Computed values

Within RPBE//r²SCAN+rVV10, the reaction MoO2Cl2 → MoO2Cl* + Cl* (dissociative adsorption) on clean (111) surface of Ir (1.02 nm² cell) (remark: r2SCAN+rVV10 missed its lab check on barriers; a higher saddle may lie on the way; the saddle covers only a later part of the step) is found to have an activation barrier (from the start of the path) of 0.01 eV, a transition-state energy (relative to the separated reactants) of -0.25 eV and a reverse barrier of 0.09 eV.
one F atom replacing one O atom in amorphous In-Ga oxide (In:Ga atomic ratio 1:1) (at an O site originally bonded to Ga at 1.89 Å, Ga at 1.92 Å, In at 2.16 Å, Ga at 2.20 Å) was studied in HSE06 (remark: a learned potential made the glass; not checked against measurements; one site in one model), where its reaction energy of filling the O vacancy (negative if favourable) (from ½F2, charge 0 when empty and +1 when filled, Fermi level at the conduction band minimum) equals -4.21 eV and its reaction energy of filling the O vacancy (negative if favourable) (from ½F2, charge +2 when empty and +1 when filled, Fermi level at the conduction band minimum) equals -3.99 eV.
Within harmonic transition-state theory on optB88-vdW//rev-vdW-DF2, the reaction HCO* → CH* + O* on Si-terminated IrSi(011) (axes b < a < c) (remark: the same calculation in rev-vdW-DF2 missed its lab check on barriers) is found to have a log10 of the forward rate constant in s⁻¹ (200 °C) of 1.4, a log10 of the forward rate constant in s⁻¹ (300 °C) of 3.5, a log10 of the forward rate constant in s⁻¹ (400 °C) of 4.9 and a log10 of the backward rate constant in s⁻¹ (300 °C, per site at unit coverages) of 11.6.
Within r2SCAN, Na on Zr's site in HfZrO4 (P21) (an ordered alloy) (remark: this charge state isn't settled) is found to have a distance from the Na atom to its nearest neighbour, O (charge +1) of 2.10 Å and a displacement of the Na atom from the lattice site (charge +1) of 0.29 Å.
Substitutional Co in diamond cubic silicon (neutral, 1 unpaired electron) was studied in HSE06 (partly with r²SCAN force constants) + T-matrix and Boltzmann transport (remark: the same calculation in r2SCAN missed its lab check; leaves out scattering by the defect's spin or reorientation; rough, as its electronic state depends on the k-points), where its lattice thermal conductivity at 300 K (1e17 defects/cm³) equals 171 W/(m K), its lattice thermal conductivity at 300 K (1e18 defects/cm³) equals 155 W/(m K), its lattice thermal conductivity at 300 K (1e19 defects/cm³) equals 110 W/(m K) and its lattice thermal conductivity at 300 K (1e20 defects/cm³) equals 47.4 W/(m K).
polar orthorhombic (Pca21) ZrO2 with Gd on 6.25% of the cation sites and compensating vacancies on 1.56% of the O sites ((111) film at +2% biaxial strain, one quasi-random Zr30Gd2O63 cell, uniform polarization reversal with the polar and spacer layers swapping roles) was studied in r²SCAN+rVV10 (remark: not checked against measurements), where its switching barrier equals 8.9 meV per formula unit, its energy of the reversed state relative to the start, with the dopants left in place equals -4.2 meV per formula unit, its spontaneous polarization (half the charge switched along c) equals 41.3 μC/cm² and its spontaneous polarization (normal to the film) equals 23.4 μC/cm².
Within PBEsol, cleavage along a (0001) plane doped with Cd at Co sites in cobalt (P6_3/mmc) (4.78 Cd per nm² or 1 per 4 primitive cells of the plane, neutral cell, cut between atomic planes 1.98 Å apart) (remark: this method missed its lab check) is found to have a change in the relaxed work of separation per Cd atom (its segregation energy from the crystal to the new surface, negative if it embrittles) of -2.10 eV and a relative change in the relaxed work of separation (from the pure crystal's) of -31.8 %.
the gas-phase reaction LaCl2(OEt) → LaCl2 + OEt was studied in PBE0-D3(BJ), where its La-O distance to the leaving ligand in the reactant equals 2.073 Å, its total Wiberg-Mayer bond order to the leaving ligand equals 1.17, its relaxed force constant of the bond that breaks equals 282 N/m, its Bader charge on the leaving ligand in the reactant equals -0.65 e and its electronic dissociation energy to unrelaxed fragments equals 492 kJ/mol.